[DD-PBE0 on HSE06 geometries] hexagonal lanthana, Ge_La–Al_La pair, charge 0, spin 1/2, about C1 symmetry, nucleus: La with 7 O at 2.34 to 2.76 Å, 3.8 Å from the atom with the most spin, mean of 2 alike (remark: this charge is never the stable one): Voronoi spin population of the atom = 0.005 electrons
[DD-PBE0 on HSE06 geometries] wurtzite gallium(III) nitride [P63mc], S_N–Fe_Ga pair, charge 0, spin 2, about Cs symmetry, nucleus: Fe with 3 N at 1.97 to 2.05 Å and 1 S at 2.29 Å, part of the defect and with the most spin: Voronoi spin population of the atom = 3.531 electrons